We ran r2SCAN+rVV10 on a surface Ru atom (bonded to 9 Ru, and to Cl of the adsorbate; 1.2 Å below the adsorbate-free surface's top heavy atom) beside reacted HCl (split into Cl (on Ru) and H (on Ru)) on Ru(0001) surface with a 1/4 ML p(2×2) oxygen adlayer in hcp hollow sites (adsorbate coverage of 0.99 per nm²) (remark: other products may be lower) and found that its shortest Ru–Ru bond length is 2.56 Å, its d_max(Ru–Ru) is 2.73 Å and its Ru–Cl bond length to the adsorbate is 2.45 Å.